{"formula": "Au2Ag3", "case": "(100)-cut slab, approximately 10 Å thick", "xc": "r²SCAN", "remark": "doubtful", "density of states within about 0.2 eV of the Fermi energy [states/eV per atom]": 0.242}